P-substituted 2H-WS2 (P63/mmc, 1.56% of S replaced, N_P = 5.7×10²⁰ cm⁻³), bulk layered crystal, periodic array of neutral dopants, at the undoped r2SCAN+rVV10 lattice, no spin-orbit coupling; LAK on r²SCAN+rVV10 geometries (remark: not checked against measurements); Fermi level below the valence band edge (undoped host with as many holes in jellium): 0.368 eV
SiGe (space group F-43m) doped with 3.7×10²⁰ cm⁻³ Ga occupying 1.56% of the Ge sublattice, ordered alloy, periodic array of neutral dopants, at the undoped r2SCAN lattice, no spin-orbit coupling; r²SCAN (remark: not checked against measurements); Fermi level below the valence band edge: 0.188 eV; Fermi level below the conduction band edge: 0.927 eV
aluminum-doped Si3Ge (P-4m2) containing 2.5×10²⁰ cm⁻³ of substitutional Al_Si (0.694% of that sublattice), ordered alloy, periodic array of neutral dopants, site beside 2 Si and 2 Ge, at the undoped r2SCAN lattice, site symmetry mm2, no spin-orbit coupling; LAK on r²SCAN geometries (remark: not checked against measurements; another form is close in energy, and other methods may prefer it); Fermi level below the valence band edge: 0.150 eV; Fermi level below the conduction band edge: 1.035 eV
GaAs (space group F-43m) doped with 8.1×10²⁰ cm⁻³ Mg occupying 3.7% of the Ga sublattice, periodic array of neutral dopants, at the undoped r2SCAN lattice, no spin-orbit coupling; TASK on r²SCAN geometries (remark: not checked against measurements); Fermi level below the valence band edge (undoped host with as many holes in rigid bands): 0.263 eV; density of states at the Fermi level (undoped host with as many holes in rigid bands): 4.9e+21 per eV per cm³
heavily doped Ge (Fd-3m) with B substituting for 0.781% of the host atoms (3.4×10²⁰ cm⁻³), periodic array of neutral dopants, at the undoped r2SCAN lattice, no spin-orbit coupling, conduction band edge taken at L; LAK on r²SCAN geometries (remark: not checked against measurements); Fermi level below the valence band edge (undoped host with as many holes in rigid bands): 0.209 eV; density of states at the Fermi level (undoped host with as many holes in rigid bands): 2.6e+21 per eV per cm³
heavily doped Si (Fd-3m) with In substituting for 1.56% of the host atoms (7.7×10²⁰ cm⁻³), periodic array of neutral dopants, at the undoped r2SCAN lattice, no spin-orbit coupling; HSE06 on r²SCAN geometries (remark: not checked against measurements); Fermi level below the valence band edge (undoped host with as many holes in jellium): 0.259 eV
GaAs (space group F-43m) doped with 6.9×10²⁰ cm⁻³ Cd occupying 3.12% of the Ga sublattice, periodic array of neutral dopants, at the undoped r2SCAN lattice, no spin-orbit coupling; LAK on r²SCAN geometries (remark: not checked against measurements); Fermi level below the valence band edge (undoped host with as many holes in jellium): 0.221 eV
InP (space group F-43m) doped with 7.3×10²⁰ cm⁻³ C occupying 3.7% of the P sublattice, periodic array of neutral dopants, at the undoped r2SCAN+rVV10 lattice, no spin-orbit coupling; TASK on r²SCAN geometries (remark: not checked against measurements); Fermi level below the valence band edge (undoped host with as many holes in rigid bands): 0.205 eV; density of states at the Fermi level (undoped host with as many holes in rigid bands): 5.5e+21 per eV per cm³
InAs (space group F-43m) doped with 6.6×10²⁰ cm⁻³ C occupying 3.7% of the As sublattice, periodic array of neutral dopants, at the undoped r2SCAN+rVV10 lattice, no spin-orbit coupling; r²SCAN (remark: not checked against measurements); Fermi level below the valence band edge (undoped host with as many holes in rigid bands): 0.203 eV; density of states at the Fermi level (undoped host with as many holes in rigid bands): 5e+21 per eV per cm³
2H-WS2 (P63/mmc) with Ta on 2% of the W sites (3.7×10²⁰ cm⁻³), bulk layered crystal, periodic array of neutral dopants, at the undoped r2SCAN+rVV10 lattice, no spin-orbit coupling; r²SCAN on r²SCAN+rVV10 geometries (remark: not checked against measurements); Fermi level below the valence band edge (undoped host with as many holes in rigid bands): 0.268 eV; density of states at the Fermi level (undoped host with as many holes in rigid bands): 2.1e+21 per eV per cm³
SiGe (space group F-43m) doped with 3.7×10²⁰ cm⁻³ In occupying 1.56% of the Ge sublattice, ordered alloy, periodic array of neutral dopants, at the undoped r2SCAN lattice, no spin-orbit coupling; r²SCAN (remark: not checked against measurements); Fermi level below the valence band edge: 0.184 eV; Fermi level below the conduction band edge: 0.878 eV
SiGe (space group F-43m) doped with 7.3×10²⁰ cm⁻³ Ga occupying 3.12% of the Ge sublattice, ordered alloy, periodic array of neutral dopants, at the undoped r2SCAN lattice, no spin-orbit coupling; TASK on r²SCAN geometries (remark: not checked against measurements); Fermi level below the valence band edge (undoped host with as many holes in rigid bands): 0.329 eV; density of states at the Fermi level (undoped host with as many holes in rigid bands): 3.6e+21 per eV per cm³